Simulation summary

We ran r2SCAN+rVV10 on the band of the skeletal bend at CH bonded to two C and Ir (mixed with the antisymmetric Ir-C stretch of CH bonded to two C and Ir; the 2nd highest in wavenumber of 4 such; 2 modes per cell) at the reacting site after the step O-H* + Ir(MeCp)(chd) → O-Ir(chd)* + MeCpH (chd = 1,3-cyclohexadiene) on low-cristobalite SiO2(101) (single-silanol coverage: 4.9 nm⁻²) (1.6 nm² cell) (remark: the product may have lower forms; less sure, as it couples to atoms that were held) and found that its contribution of the assigned motion to the band is 42 %.

When the band of the antisymmetric deformation of CH3 bonded to Mo and Si (mixed with the umbrella of CH3 bonded to N; the higher in wavenumber of 2 such; 2 modes per cell) at the reacting site after the step SiMe3(NMe2) → SiMe3* + NMe2* on Mo(110) (clean) (1.1 nm² cell) is calculated with r2SCAN+rVV10 (remark: the product may have lower forms), the contribution of the assigned motion to the band is 66 %.